{"formula": "Pd3Pb4", "sg": "No. 12", "case": "at the lattice parameters of Pd3Sn4", "xc": "MS-B86bl", "calculated band gap [eV]": 0.00}
{"formula": "BaMgCu", "sg": "P4/nmm", "case": "+2% biaxial strain in the (001) plane", "xc": "HSE12s", "calculated band gap [eV]": 0.00}
{"formula": "Lu", "sg": "No. 194", "case": "uniaxial strain ∥ [11-20]: +0.75%", "xc": "vdW-DF2", "remark": "without LO-TO splitting", "top optical phonon [cm⁻¹]": 116}
{"formula": "SnSi5", "sg": "No. 13", "case": "at the lattice parameters of GeSi5", "xc": "r2SCAN", "calculated smallest direct gap [eV]": 0.273}